Computed values

| Crystal | Symmetry | System | Theory | Remark | Result |
|---|---|---|---|---|---|
| CuAu-ordered Ga0.5Al0.5N | P-4m2, tetragonal | S_N, 1-in-16 replacement | revPBE | doubtful: it includes the strain energy of another functional's geometry | energy of substitution 2.58 eV |
| Sc2AlN3 | P-3m1, trigonal | V_N^{0} (next to 6 Sc), periodic cell with 24 atoms | PBEsol | - | avg. 1NN radial relaxation around the defect (+ outward, − inward) 0.048 Å; maximum atomic displacement in the host lattice 0.048 Å |